optB88-vdW//r2SCAN+rVV10 run on bare W(110), reaction C6H9* + H2O → BuCCH + OH* at a full inhibitor layer of 1-hexyne (bound by BuCCH → C6H9* + ½ H2; 5.4 per nm²), 1.48 nm² cell (remark: r2SCAN+rVV10 missed its lab check on layers' densities and losses) finished: activation barrier (from the adsorbed state) = 0.44 eV, transition-state energy (relative to the separated reactants) = 0.05 eV, reaction energy (from the separated reactants to the adsorbed products) = -1.50 eV, reaction energy (from the separated reactants to the separated products) = 2.65 eV, desorption energy of the gaseous product = 4.15 eV
transition-state theory on r2SCAN+rVV10 run on clean TiN(100) surface, bis(ethylcyclopentadienyl)ruthenium adsorbed on a full inhibitor layer of pentanenitrile (bound by BuCN → C5H8N* + ½ H2; 2.8 per nm²), at a gas pressure of 10 Pa, in a 1.78 nm² simulation cell (remark: not checked against measurements; with estimated vibrations) finished: log10 of the equilibrium fractional coverage by the intact molecule, ignoring reactions (250 °C) = -6.9